Simulation summary

[r2SCAN+rVV10] H-covered InP(110) at a coverage of 10.9 H atoms/nm², starting from the clean surface, lateral cell area of 1.47 nm² (remark: a rebuilt layer, which a real surface needn't reach; from a provisional projection): avg. ICOHP (P–In back bonds, intact), before modification, surface P binding 1 added H = -4.71 eV, avg. ICOHP (P–In back bonds, intact), after modification, surface P bound to 1 added H = -4.34 eV